DFT results

Ti₈CN₃ in P2/m (pressure: 6 GPa) was studied in r2SCAN, where its lattice parameter a equals 4.921 angstrom, its b-axis lattice constant equals 3.030 angstrom, its lattice parameter c equals 9.814 angstrom, its density equals 4.960 g/cm3, its ⟨d_NN⟩ equals 2.058 angstrom and its minimum first-shell coordination distance d_min of Ti equals 2.053 angstrom.